First-principles data

Calculations on a (110)-oriented cubic GaCoRhFe surface [No. 216] (film thickness 6.2 Å) with r2SCAN yield a near-Fermi-level density of states (DOS, window half-width ≈ 0.2 eV) of 0.475 states/eV per atom, a spin polarisation in the vicinity of the Fermi level of -23.48 % and a largest atomic spin magnetic moment of 3.311 Bohr magnetons.
With HSE06, we obtain for a (001)-oriented monoclinic CrCoP₂ surface [No. 11] (film thickness 5.8 Å) a near-Fermi-level density of states (DOS, window half-width ≈ 0.2 eV) of 0.147 states/eV per atom, a spin polarisation in the vicinity of the Fermi level of 55.62 % and a largest atomic spin magnetic moment of 2.864 Bohr magnetons.
Calculations on the (100) surface of MgAuZn2 [I4/mmm] (6.0 Å film) with vdW-DF2 (remark: doubtful) yield a near-Fermi-level density of states (DOS, window half-width ≈ 0.2 eV) of 0.426 states/eV per atom.
Calculations on a two-dimensional structure of orthorhombic PdTaTe₅ [No. 63] (2-layer slab) with LDA yield a near-Fermi-level density of states (DOS, window half-width ≈ 0.2 eV) of 0.306 states/eV per atom.
With r2SCAN, we obtain for D019 Fe3Ga [P63/mmc] a near-Fermi-level density of states (DOS, window half-width ≈ 0.2 eV) of 0.506 states/eV per atom, a spin polarisation in the vicinity of the Fermi level of -34.17 % and a largest atomic spin magnetic moment of 2.472 Bohr magnetons. Experimentally, Fe3Ga (Fm-3m) has an ordered moment of 1.5 μB (for Fe, 298 K, site A).
With LDA, we obtain for orthorhombic BiIn₂Te [No. 63] a near-Fermi-level density of states (DOS, window half-width ≈ 0.2 eV) of 0.327 states/eV per atom.
Calculations on SrMg4 [I4/m] with PBEsol yield a near-Fermi-level density of states (DOS, window half-width ≈ 0.2 eV) of 0.496 states/eV per atom.
With r2SCAN+SOC, we obtain for a (112̄0)-oriented rhombohedral ScYLa₂ surface [No. 160] (film thickness 5.3 Å) a near-Fermi-level density of states (DOS, window half-width ≈ 0.2 eV) of 1.855 states/eV per atom.
Calculations on a (100)-oriented orthorhombic AlHf₂Si₂ surface [No. 71] (film thickness 7.7 Å) with HSE06 yield a near-Fermi-level density of states (DOS, window half-width ≈ 0.2 eV) of 0.374 states/eV per atom.
Calculations on the (001) surface of CaRhSn2 [Cmcm] (11.2 Å film) with r2SCAN yield a near-Fermi-level density of states (DOS, window half-width ≈ 0.2 eV) of 0.465 states/eV per atom.
With SG4, we obtain for a (010)-oriented monoclinic YBa₂S₃ surface [No. 12] (film thickness 18.9 Å) a near-Fermi-level density of states (DOS, window half-width ≈ 0.2 eV) of 0.328 states/eV per atom.
With PBEsol, we obtain for the (110) surface of Sr3CaZn2 [P4mm] (10.9 Å film) a near-Fermi-level density of states (DOS, window half-width ≈ 0.2 eV) of 0.990 states/eV per atom.